Simulation summary

transition-state theory on rev-vdW-DF2//r²SCAN+rVV10 run on clean W(110), tetrakis(dimethylamido)hafnium adsorbed on a full inhibitor layer of benzoic acid (bound by PhCOOH → C7H5O2* + ½ H2; 2.0 per nm²), less one molecule per cell,, simulation cell cross-section 1.48 nm² (remark: not checked against measurements; with estimated vibrations) finished: kB T² d ln k_des/dT for molecular desorption at 250 °C = 1.74 eV, log10(k_des/s⁻¹) for molecular desorption at 150 °C = 2.9, log10(k_des/s⁻¹) for molecular desorption at 250 °C = 6.9, log10(k_des/s⁻¹) for molecular desorption at 350 °C = 9.6
transition-state theory on HSE06-D3(BJ)//r²SCAN+rVV10 run on OH-terminated amorphous HfO2 (6.7 OH nm⁻²), reaction O-H* + MoO2Cl2 → O-MoO2Cl* + HCl at a full inhibitor layer of 3-hexyne (bound by hexyne + H* → C6H11*; 2.5 per nm²), less one molecule per cell,, supercell area 1.19 nm², p_gas = 10 Pa (remark: not checked against measurements; one patch of a glass that a learned potential made; with estimated vibrations) finished: Arrhenius activation energy of the gaseous product's desorption step, 400 °C = 0.52 eV, log10 k_des (k_des in s⁻¹) for the gaseous product at 400 °C = 11.8
transition-state theory on optB88-vdW//r²SCAN+rVV10 run on clean Ru(0001), H2 adsorbed on a full inhibitor layer of CF3COOH (bound by CF3COOH → C2O2F3* + ½ H2; 6.3 per nm²), supercell area 1.57 nm², p_gas = 10 Pa (remark: r2SCAN+rVV10 missed its lab check on layers' densities and losses) finished: log10 of the equilibrium site occupancy (fraction of sites) by the intact molecule at 250 °C, neglecting reactions = -7.1
r²SCAN+rVV10 run on TiN (100), bare, Mo(CO)6 adsorbed on a full inhibitor layer of pyrrole (bound by pyrrole → C4H4N* + ½ H2; 3.9 per nm²), less one molecule per cell,, simulation cell cross-section 1.78 nm² (remark: not checked against measurements; the inhibitors move aside, over an unknown barrier) finished: energy of molecular adsorption, with negative values meaning bound = -1.18 eV
transition-state theory on HSE06-D3(BJ)//r²SCAN+rVV10 run on amorphous SiO2 with 4.1 OH per nm², reaction [C7H5O2]* + Ru(tmm)(CO)3 → [C7H5O2]Ru(tmm)(CO)2* + CO (Ru(tmm)(CO)3 = tricarbonyl(trimethylenemethane)ruthenium) at a full inhibitor layer of benzoic acid (bound by PhCOOH + OH* → C7H5O2* + H2O; 3.4 per nm²), 1.45 nm² cell, gas at 10 Pa (remark: not checked against measurements; one patch of a glass that a learned potential made; the slab has a lower form; with estimated vibrations) finished: Arrhenius activation energy of the surface reaction starting from the adsorbed state at 250 °C = 1.92 eV, log10 of the surface reaction rate constant relative to the adsorbed state, k in s⁻¹, T = 250 °C = -6.6, log kb (base 10, backward reaction, s⁻¹) at 250 °C = 8.1, log10 γ (γ = reaction probability per collision) at 250 °C = -19.8
transition-state theory on optB88-vdW//r²SCAN+rVV10 run on amorphous Si3N4 with 4.3 NH2 and 4.3 NH per nm², tetrakis(dimethylamido)hafnium adsorbed on a full inhibitor layer of (3-aminopropyl)triethoxysilane (bound by APTES → SiC9H22NO3* + H*; 1.7 per nm²), 1.16 nm² cell (remark: not checked against measurements; one patch of a glass that a learned potential made; the reference layer relaxed to a lower form; the slab has a lower form; with estimated vibrations) finished: log10(k_des/s⁻¹) for molecular desorption at 150 °C = 10.2, log10(k_des/s⁻¹) for molecular desorption at 250 °C = 13.0
optB88-vdW//r²SCAN+rVV10 run on disordered RuO2 adlayer on Ru(0001) with surface OH coverage of 3.8 per nm² (model of native RuOx on Ru), tricarbonyl(trimethylenemethane)ruthenium adsorbed on a full inhibitor layer of pyridine (bound by pyridine → pyridine*; 1.9 per nm²), simulation cell cross-section 1.57 nm² (remark: not checked against measurements; its electronic state is in doubt; one patch of a glass that a learned potential made; the reference layer relaxed to a lower form) finished: energy of molecular adsorption, with negative values meaning bound = -1.20 eV
transition-state theory on optB88-vdW//r²SCAN+rVV10 run on clean Cu(111), reaction Hf(NMe2)4 → C8H23HfN4* + H* (by C-H scission; Hf(NMe2)4 = tetrakis(dimethylamido)hafnium) at a full inhibitor layer of butyltrihydroxysilane (bound by Si(nBu)(OH)3 → SiC4H11O3* + ½ H2; 5.4 per nm²), less one molecule per cell,, supercell area 1.48 nm², p_gas = 10 Pa (remark: not checked against measurements; from a constrained structure, not a true saddle; the inhibitors move aside, over an unknown barrier; the reference layer relaxed to a lower form; with estimated vibrations) finished: Arrhenius activation energy of the surface reaction starting from the adsorbed state at 250 °C = 3.12 eV, log10 of the surface reaction rate constant relative to the adsorbed state, k in s⁻¹, T = 250 °C = -20.2, log10 γ (γ = reaction probability per collision) at 250 °C = -32.6
transition-state theory on HSE06-D3(BJ)//r²SCAN+rVV10 run on Si0.5Ge0.5(100) carrying OH on the Si and H on the Ge of each dimer, alternately on either side of the row, reaction MoF6 → MoF6* (in which the surface's Si-Ge bond parts), supercell area 1.22 nm², p_gas = 10 Pa (remark: r2SCAN+rVV10 missed its lab check on sticking probabilities; a spin crossing wasn't calculated; an electron probably moves on adsorption; its electronic state is in doubt; one random arrangement of the alloy; other bonds change too; the path was followed in a higher electronic state; with estimated vibrations) finished: log10 of the net turnover frequency in s⁻¹ at 150 °C, neglecting competing reactions = 4.2, log10 of the net turnover frequency in s⁻¹ at 250 °C, neglecting competing reactions = 4.2, log10 of the net turnover frequency in s⁻¹ at 350 °C, neglecting competing reactions = 4.1, log10 of the net turnover frequency in s⁻¹ at 450 °C, neglecting competing reactions = 4.1